Simulation summary

Calculations on the (11-20) face of hexagonal ordered PdSe0.5Te0.5 in P-6m2 (8.1 Å film) with DFT-PBE yield a mean nearest-neighbour distance of 2.626 angstrom, a slab thickness d between the centres of the outermost atoms of 6.323 angstrom and a shortest interatomic distance d_min of 2.536 angstrom.